PBEsol predicts that B2NP (I-42d) (at 3 GPa) has a lowest ω_opt(Γ) (< 0 if imaginary) of 392.2 cm-1, a lattice thermal conductivity (κxx + κyy + κzz)/3 at room temperature of 240.9 W/m·K, a lattice thermal conductivity perpendicular to the c axis at room temperature of 249.4 W/m·K, a lattice thermal conductivity parallel to c (300 K) of 224.0 W/m·K and an average κL at room temperature (isotopically pure) of 259.8 W/m·K. PBEsol gives delafossite PdCoO2 (+1.6% biaxial strain in the (10-10) plane) a lowest ω_opt(Γ) (< 0 if imaginary) of 157.0 cm-1. MACE-MPA-0+D3(BJ) (machine-learned potential) predicts that trigonal ScLiSe2 (P-3m1) has a lowest ω_opt(Γ) (< 0 if imaginary) of 128.9 cm-1. PET-MAD-S 1.6+D3(BJ) (machine-learned potential) gives trigonal TiSn3S3Se5 (P3m1) (+0.8% uniaxial strain along [1-100]) a lowest ω_opt(Γ) (< 0 if imaginary) of 15.94 cm-1.